First-principles data

## W(110) (clean surface), reaction [S]* + Hf(NEtMe)4 → NEtMe* + [S]Hf(NEtMe)3* (Hf(NEtMe)4 = tetrakis(ethylmethylamido)hafnium) at a full inhibitor layer of butanethiol (bound by BuSH → C4H9* + S* + ½ H2; 2.7 per nm²), supercell area 1.48 nm², p<sub>gas</sub> = 10 Pa
transition-state theory on rev-vdW-DF2//r²SCAN+rVV10 results
remark: not checked against measurements; an unconfirmed saddle; its electronic state is in doubt; with estimated vibrations
log10[k(250 °C)/s⁻¹] for the adsorbed precursor state reacting: -5.7

## amorphous SiO<sub>2</sub> surface with an OH density of 4.1 nm⁻², reaction O-[C4H12NSi]* + HfI4 → O-HfI3* + [C4H12NSi]I at a full inhibitor layer of bis(dimethylamino)dimethylsilane (bound by SiMe2(NMe2)2 + H* → SiC4H12N* + C2H7N; 2.1 per nm²), supercell area 1.45 nm², p<sub>gas</sub> = 10 Pa
transition-state theory on ωB97M-V//r²SCAN+rVV10 results
remark: not checked against measurements; one patch of a glass that a learned potential made; the slab has a lower form; with estimated vibrations
log10[k(250 °C)/s⁻¹] for the adsorbed precursor state reacting: -5.0

## amorphous Al2O3 with 7.2 OH per nm², reaction O-[C4H12NSi]* + MoCl5 → O-MoCl4* + [C4H12NSi]Cl at a full inhibitor layer of bis(dimethylamino)dimethylsilane (bound by SiMe2(NMe2)2 + H* → SiC4H12N* + C2H7N; 1.8 per nm²), less one molecule per cell,, 1.11 nm² cell, gas at 10 Pa
transition-state theory on optB88-vdW//r²SCAN+rVV10 results
remark: not checked against measurements; an unconfirmed saddle; one patch of a glass that a learned potential made; other bonds change too; the slab has a lower form; with estimated vibrations
log10[k(400 °C)/s⁻¹] for the adsorbed precursor state reacting: 7.1

## NH<sub>2</sub>/NH-terminated amorphous Si<sub>3</sub>N<sub>4</sub> (4.3 NH<sub>2</sub>/nm², 4.3 NH/nm²), reaction N-H* + Hf(MeCp)2Me(OMe) → N-Hf(MeCp)2Me* + MeOH (Hf(MeCp)2Me(OMe) = methoxo(methyl)bis(methylcyclopentadienyl)hafnium) at a full inhibitor layer of acetic acid (bound by AcOH + NH2* → C2H3O2* + NH3; 4.3 per nm²), less one molecule per cell,, supercell area 1.16 nm², p<sub>gas</sub> = 10 Pa
transition-state theory on optB88-vdW//r²SCAN+rVV10 results
remark: not checked against measurements; a spectator ligand has slipped on or left its metal; its edge-sharing tetrahedra may be unusually reactive; one patch of a glass that a learned potential made; the slab has a lower form; with estimated vibrations
log10[k(250 °C)/s⁻¹] for the adsorbed precursor state reacting: -13.3

## Mo(110) (clean surface), reaction Ta(NMe2)5 → Ta(NMe2)4* + NMe2* (Ta(NMe2)5 = pentakis(dimethylamido)tantalum), supercell area 1.12 nm², p<sub>gas</sub> = 10 Pa
transition-state theory on optB88-vdW//r²SCAN+rVV10 results
remark: r2SCAN+rVV10 missed its lab check on sticking probabilities; the adsorbed molecule has a nearly broken bond; the saddle covers only part of the step; with estimated vibrations
log10[k(250 °C)/s⁻¹] for the adsorbed precursor state reacting: 4.8

## Ru(0001) (clean surface), reaction Ru(cymene)(chd) → Ru(cymene)* + chd* (Ru(cymene)(chd) = (1,3-cyclohexadiene)(p-cymene)ruthenium) at a full inhibitor layer of butanethiol (bound by BuSH → C4H9S* + ½ H2; 5.7 per nm²), less one molecule per cell,, supercell area 1.57 nm², p<sub>gas</sub> = 10 Pa
transition-state theory on rev-vdW-DF2//r²SCAN+rVV10 results
remark: not checked against measurements; from a constrained structure, not a true saddle; with estimated vibrations
log10[k(250 °C)/s⁻¹] for the adsorbed precursor state reacting: -46.7

## amorphous HfO<sub>2</sub> surface with an OH density of 6.7 nm⁻², reaction O-H* + MoO2Cl2 → O-MoO2Cl* + HCl at a full inhibitor layer of ethanol (bound by EtOH + OH* → C2H5O* + H2O; 5.9 per nm²), supercell area 1.19 nm², p<sub>gas</sub> = 10 Pa
transition-state theory on HSE06-D3(BJ)//r²SCAN+rVV10 results
remark: not checked against measurements; a surface atom is drawn up, over an unknown barrier; from a constrained structure, not a true saddle; one patch of a glass that a learned potential made; the true top may be higher; with estimated vibrations
log10[k(400 °C)/s⁻¹] for the adsorbed precursor state reacting: 3.9

## clean TiN(100) surface, reaction Ru(C6H6)(chd) → Ru(chd)* + C6H6* (Ru(C6H6)(chd) = (benzene)(1,3-cyclohexadiene)ruthenium) at a full inhibitor layer of acetic acid (bound by AcOH → C2H3O2* + ½ H2; 5.6 per nm²), supercell area 1.78 nm², p<sub>gas</sub> = 10 Pa
transition-state theory on rev-vdW-DF2//r²SCAN+rVV10 results
remark: not checked against measurements; from a constrained structure, not a true saddle; with estimated vibrations
log10[k(250 °C)/s⁻¹] for the adsorbed precursor state reacting: -47.7